* potassium calcium bromide (Cmcm), -2.25% (001) biaxial strain: PET-OMat-S (machine-learned potential) min. optical phonon freq. at Γ (imag. as negative) 38.45 cm⁻¹